Simulation summary

W thermal ALD process W(CO)<sub>6</sub>/1,3-cyclohexadiene on W(110), doses: 10 Pa for 2 s then 100 Pa for 10 s, with 5 s purges, chd: 1,3-cyclohexadiene; a mean-field microkinetic model on optB88-vdW//rev-vdW-DF2 (worse than guessing on published processes) (remark: this model missed its lab check; the model has no sink for the precursor's carbon, so any that stays limits growth; no growth of W, with solid WC favoured; that may be false, as this functional puts deposition too far uphill); net W growth per cycle at 100 °C: 0.00 atoms/nm²; net W growth per cycle at 400 °C: 0.00 atoms/nm²